Q: What does HSEsol+SOC give for La2GeSi in No. 26?
A: The calculated band gap is 0.00 eV.